Calculated properties

Task: estimate the r²SCAN+rVV10//rev-vdW-DF2 result for the CH2CHCHCHO* + O* → CH2CHCHCO* + OH* step on the (211) surface of Ir (remark: not checked against measurements).
Answer: ΔE of reaction with adsorbates at infinite separation 0.39 eV

Task: estimate the DFT (PBEsol) result for the band of the C-C stretch of CH bonded to two C and Ru (mixed with the bend of CH bonded to two C and Ru; the 3rd highest in wavenumber of 4 such; one mode per cell) at the reacting site after the step aniline → NHPh* + H* (aniline dissociates at a bond to H) on adsorbate-free Ru(0001) (A_cell = 1.0 nm²) (remark: not checked against measurements; the product may have lower forms).
Answer: IR intensity per cell with the field normal to the surface 0.1 km/mol

Q: What does PBEsol + Boltzmann transport with a constant mean free path give for LuRu2Si2 [I4/mmm] (cell and coordinates from the r²SCAN meta-GGA) (remark: not checked against measurements)?
A: The three-axis average of the transverse orbital MR at a field-mean free path product of 100 T nm is 0.45 %, the three-axis average of the transverse orbital MR at a field-mean free path product of 1000 T nm is 17 %, the orbital Δρ/ρ (B ∥ I, three-axis average, Bℓ = 100 T nm) is 0.18 % and the orbital Δρ/ρ (B ∥ I, three-axis average, Bℓ = 1000 T nm) is 8.4 %.

Q: What does HSE06 on r²SCAN geometries give for H_i at the interstitial-type Frank partial in Si (elemental silicon) [Fd-3m] (Burgers vector 1/3⟨111⟩, line along ⟨110⟩, fault plane (111), core structure: 5/7 ring, with every atom fourfold, one defect per 15.4 Å of line) (remark: the same calculation in r2SCAN missed its lab check)?
A: The Eb to the dislocation (Eb > 0 attractive), EF − E_VBM = 0.19 eV is 0.68 eV and the Eb to the dislocation (Eb > 0 attractive), EF − E_VBM = 0.8 eV is 0.94 eV.

Q: What does PBE0-D3(BJ)//ωB97X-D3(BJ) give for electron-impact ion-pair formation from gas-phase VO(NH2)2 yielding VO(NH2)⁺ and NH2⁻ (remark: not checked against measurements)?
A: The Eth (thermochemical, 0 K) is 10.89 eV.

Task: estimate the HSE06 (partly with r²SCAN force constants) + T-matrix and Boltzmann transport result for an Au dopant on a Zn site (Au_{Zn}) in ZnO (zinc monoxide) (RTA at 300 K, 1×10²⁰ cm⁻³ defects in the -1 charge state, Au displaced from the lattice site on relaxation, without phonon–carrier scattering) (remark: the same calculation in r2SCAN missed its lab check on dopants that give free carriers; the defect's scattering is probably a little low).
Answer: phonon frequency at 50% cumulative lattice thermal conductivity 2.3 THz and phonon mean-free-path threshold below which 50% of heat conduction occurs 42 nm

Task: estimate the HISS result for one Cl atom replacing one O atom in a-InGaZnO4 at a reduced density of 4.75 g/cm³ (O site originally coordinated by Ga (1.80 Å) and two Zn (1.91 and 2.10 Å)) (remark: a learned potential made the glass; not checked against measurements; one site in one model).
Answer: transition level ε(1+/1-) measured down from the CBM -0.11 eV

Q: What does ωB97M-V//r²SCAN+rVV10 with a CCSD(T) cluster correction give for the etch step (*O)2SiF2 + HF(g) + HF(g) → (*O)SiF3 + *OH + HF(g) (HF breaking the Si-O back bond, with a second HF as the proton's relay) on amorphous SiO2 with 4.1 OH per nm² (at a site where one Si atom starts bonded to F at 1.58, F at 1.58, O at 1.59, O at 1.61 Å, 1.45 nm² cell) (remark: r2SCAN+rVV10 missed its lab check on barriers; one patch of a glass that a learned potential made; one site of one small amorphous model; the reference surface relaxed to a lower form; the surface is metastable, as it has a lower form)?
A: The intrinsic activation energy (relative to the adsorbed reactant) is 1.07 eV, the energy of the transition state relative to the isolated reactants is 0.09 eV and the reverse barrier from the adsorbed products is 0.99 eV.

Q: What does r²SCAN+rVV10 give for the reaction [C5H7O2]* + Mo(MeCp)(CO)2(NO) → [C5H7O2]Mo(MeCp)(CO)(NO)* + CO (Mo(MeCp)(CO)2(NO) = dicarbonyl(methylcyclopentadienyl)(nitrosyl)molybdenum) at a full inhibitor layer of acetylacetone (enol) (bound by Hacac + OH* → C5H7O2* + H2O; 3.6 per nm²) on a-Al2O3 with a surface OH coverage of 7.2 per nm² (slab cell with a surface area of 1.11 nm²) (remark: an unconfirmed saddle; one patch of a glass that a learned potential made; the slab has a lower form)?
A: The transition-state Mo–O distance (reacting atoms) is 2.40 Å and the transition-state Mo–C distance (reacting atoms) is 2.45 Å.

Q: What does HISS give for a Ru dopant on an Al site (Ru_{Al}) in AlN (aluminium nitride) (net magnetization 1 μB (q = +2), 0 μB (q = +1)) (remark: such values missed their lab check)?
A: The vertical emission energy for radiative capture of an electron by the defect in charge state +2 is 4.85 eV, the vertical defect-to-conduction-band transition energy, initial charge +1 is 6.21 eV, the vertical PL energy, valence band hole captured by the defect at q = +1 is 0.41 eV and the vertical hole photoionization energy of the defect in charge state +2 is 1.77 eV.

Task: estimate the DD-PBE0 on HSE06 geometries result for the Al–H complex (Al_{Si}–H_{i}) in sinoite (disilicon dinitride oxide) (charge +1, spin 1/2, about C1 symmetry, nucleus: N with 3 Si at 1.72 to 1.76 Å, 2.76 Å from the atom with the most spin).
Answer: ¹⁴N Fermi contact hyperfine constant 4.93 MHz, nitrogen-14 anisotropic hyperfine parameter (A∥ − a)/2 2.58 MHz, quadrupolar coupling constant CQ for nitrogen-14 -2.13 MHz and integrated spin magnetization in the atom's Voronoi volume 0.044 electrons

Task: estimate the rev-vdW-DF2 result for Mo(PhEt)2 adsorbed on Mo(110) precovered with 4.6 NH per nm² (1.75 nm² cell, PhEt: ethylbenzene).
Answer: shortest adsorbate-to-substrate C–Mo bond distance 2.26 Å, r_max(C–C), adsorbate-internal bonds 1.53 Å and d_max(Mo-C) within the adsorbate 2.45 Å

Q: What does PBE0-D3(BJ)//ωB97X-D3(BJ) give for the gas-phase dissociative electron attachment e⁻ + SnCl(OH)3 → Sn(OH)3⁻ + Cl (remark: not checked against measurements)?
A: The Eth (thermochemical, 0 K) is 0.80 eV.

Q: What does harmonic transition-state theory on rev-vdW-DF2 give for Si3H8_ad → SiH3SiH2_ad + SiH3_ad on NiSi(010) (Ni/Si-term., b < a < c) (remark: this method missed its lab check on barriers; an adsorbate has partly split; a pose with a barely broken bond is lower)?
A: The log10 of the reverse rate constant in s⁻¹ at 300 °C, per site at unit coverages is 1.0.

Task: estimate the B2GP-PLYP-D3(BJ)//ωB97X-D3(BJ) result for gaseous SiF3Cl (name: chlorotrifluorosilane) (remark: not checked against measurements).
Answer: anion vertical detachment energy 2.65 eV

Task: estimate the DFT (LDA) result for TiO2:In,Sb (rutile, 2 In_Ti + 2 Sb_Ti in 8 f.u.) (lowest arrangement found, stress-free, space group Cmmm, the ideal rutile cell's axes a ≤ b, single domain at 0 K and fixed strain) (remark: the same calculation in r2SCAN+rVV10 missed its lab check; functionals disagree on whether it's polar; undoped rutile TiO2 comes out much too soft).
Answer: dielectric constant along c between fields of ±1 MV/cm 193, induced polarization along c at 1 MV/cm 17.01 μC/cm² and ESD at 1 MV/cm along c 4.81 J/cm³

Q: What does HSE06 on r²SCAN+rVV10 geometries give for HfO2, tetragonal, S.G. P42/nmc (in-plane cell vectors of the polar phase's (001) plane scaled by -3% biaxial strain, own orientation of lowest energy) (remark: the same calculation in r2SCAN+rVV10 missed its lab check)?
A: The energy difference from the polar Pca2_1 film, E − E_film(Pca2_1) is 32.7 meV per formula unit.

Task: estimate the binary-encounter-Bethe (BEB) theory on Hartree-Fock orbitals with an ωB97M-V threshold result for gaseous Si2HCl5 (name: pentachlorodisilane).
Answer: total electron-impact ionization cross section at the peak 20.1 Å²

Q: What does DFT (r2SCAN) give for the Σ3 (11-1)/(-1-15)[1-10] asymmetric tilt grain boundary in fcc Cu (remark: a lower structure may exist)?
A: The minimum Cu–Cu separation is 2.41 Å.

Task: estimate the DFT (r2SCAN) result for cerium-doped HfO2, antipolar orthorhombic phase (Pbca), dopant concentration 18.8% of cation sites (0 GPa, Hf26Ce6O64 quasirandom supercell, single configuration) (remark: not checked against measurements).
Answer: energy relative to the polar orthorhombic Pca2_1 phase -2.8 meV per formula unit

Task: estimate the rev-vdW-DF2 result for the Langmuir–Hinshelwood step HCl* + O* → OH* + Cl* on Al/Co-terminated CoAl(110) (remark: this method missed its lab check; the top lies below the separated reactants or products).
Answer: activation energy relative to the separately adsorbed reactants -0.02 eV

Task: estimate the DLPNO-CCSD(T)/CBS//B3LYP-D4 plus ωB97M-V/SMD solvation result for Si-Si bond cleavage in SiH2(OH)-SiH(SiH3)2 (a cluster model of silicon) by HF in aqueous solution (associative pathway, 3 additional explicit waters, etchant concentration 1 mol/L) (remark: this method missed its lab check).
Answer: activation free energy at 25 °C (largest rise from the reactants or any earlier minimum) 75.0 kJ mol⁻¹ and log10 of the pseudo-first-order Eyring rate constant per bond in s⁻¹ at 25 °C and 1 mol/L etchant -0.4

Q: What does rev-vdW-DF2 give for the reaction 2 PtCl2(CO)2(g) + 8 SiHCl3(g) → Pt2Si(s) + 7 SiCl4(g) + 4 CO(g) + 4 H2(g) (remark: this method missed its lab check, putting depositions too far uphill)?
A: The ΔE_rxn (electronic) is -2.71 eV, the Gibbs free energy of reaction at 200 °C and 1 bar partial pressure of each gas is -5.35 eV, the Gibbs free energy of reaction at 300 °C and 1 bar partial pressure of each gas is -5.83 eV and the Gibbs free energy of reaction at 400 °C and 1 bar partial pressure of each gas is -6.30 eV.

Task: estimate the r²SCAN with semicore states result for an O atom (bonded to 1 Ga and 3 Zn at 1.95 to 2.15 Å) in amorphous gallium-zinc oxide (1:1 Ga:Zn) (defect-free, melt-quenched sample 1) (remark: such values missed their lab check; a learned potential made the glass).
Answer: ¹⁷O NMR quadrupolar coupling parameter C_Q -1.93 MHz